RPBE//rev-vdW-DF2 predicts that SiH₃ adsorbed on Ru/Si-terminated CsCl-type RuSi(110) precovered with 7.2 Cl per nm² (in-plane cell area 0.97 nm²) (remark: the same calculation in rev-vdW-DF2 missed its lab check on clean surfaces) has a formation energy relative to SiH₄(g) and H₂(g) of -0.09 eV and a ΔE_ads relative to the clean surface (positive = weaker adsorption) of 0.73 eV.
rev-vdW-DF2 predicts that the reaction Rh(hfac)(CO)2* → Rh(CO)2* + hfac* on Rh(111) precovered with 10.2 Si per nm² (1.57 nm² cell, hfac: hexafluoroacetylacetonate) (remark: this method missed its lab check on clean surfaces' barriers; it binds differently on the clean surface) has a transition-state energy relative to that on the clean surface, both referenced to the gas phase of -0.23 eV.